Calculated properties

At the r²SCAN level, CaNi2Cu [R-3m] shows a 3d-projected electron count per Ni site in the occupied bands of 9.0, an EF-referenced center of mass of the occupied Ni 3d partial DOS of -1.53 eV, a 3d-projected electron count per Cu site in the occupied bands of 9.8 and an EF-referenced center of mass of the occupied Cu 3d partial DOS of -3.13 eV.